1. Pb2Sn2AsSb3 in C2, on the lattice of Cd2Sn2AsSb3: r2SCAN D(E) averaged from about 0.2 eV below to about 0.2 eV above E_F 0.241 states/eV per atom
2. monoclinic MnCrIr₂ in P2/m: PBEsol D(E) averaged from about 0.2 eV below to about 0.2 eV above E_F 0.817 states/eV per atom
3. fcc Ir in Fm-3m, -3% biaxial strain in the (110) plane: r2SCAN D(E) averaged from about 0.2 eV below to about 0.2 eV above E_F 0.857 states/eV per atom, Fermi velocity averaged over the Fermi surface 8.217 10⁵ m/s, E_strain 69.58 meV/atom, average of the two in-plane principal stresses (tension taken as positive) -27.11 GPa
4. monoclinic ScW₅ in C2/m: PBEsol D(E) averaged from about 0.2 eV below to about 0.2 eV above E_F 0.663 states/eV per atom, arithmetic mean of the Voigt and Reuss shear moduli 111.4 GPa, E_VRH 290.2 GPa, ν (Hill average) 0.303, longitudinal sound velocity v_l (polycrystalline) 4.880 km s⁻¹, S-wave velocity of the polycrystalline material 2.596 km s⁻¹
5. TiMn2Te6 in C2/m: r²SCAN+rVV10 D(E) averaged from about 0.2 eV below to about 0.2 eV above E_F 0.504 states/eV per atom, spin polarisation of the electronic states near the Fermi level 42.41 %, maximum local spin moment 3.396 Bohr magnetons
6. rhombohedral Ni₂Se₃ in R-3m: r²SCAN+rVV10 D(E) averaged from about 0.2 eV below to about 0.2 eV above E_F 0.601 states/eV per atom
7. LaNiCd in P-62m: PBEsol D(E) averaged from about 0.2 eV below to about 0.2 eV above E_F 0.701 states/eV per atom
8. tetragonal Y₂Co₄Si₃P in P4mm: HSE06 D(E) averaged from about 0.2 eV below to about 0.2 eV above E_F 0.233 states/eV per atom, spin polarisation of the electronic states near the Fermi level 19.23 %, maximum local spin moment 0.852 Bohr magnetons
9. monoclinic Pd₈TeSe in C2, ε_biax = +2% in the (001) plane, all other strains zero: PBEsol D(E) averaged from about 0.2 eV below to about 0.2 eV above E_F 0.714 states/eV per atom, E_strain 12.51 meV/atom, average of the two in-plane principal stresses (tension taken as positive) 6.003 GPa
10. RePtS2Se2 in Pm: vdW-DF-cx D(E) averaged from about 0.2 eV below to about 0.2 eV above E_F 0.570 states/eV per atom
11. tetragonal CaCuOS in P4/nmm: PBEsol (remark: doubtful) D(E) averaged from about 0.2 eV below to about 0.2 eV above E_F 0.887 states/eV per atom
12. tetragonal Ta₅Nb₂ in I4/mmm, ε_biax = -4.5% in the (001) plane, all other strains zero: r2SCAN D(E) averaged from about 0.2 eV below to about 0.2 eV above E_F 1.191 states/eV per atom, E_strain 110.8 meV/atom, average of the two in-plane principal stresses (tension taken as positive) -23.88 GPa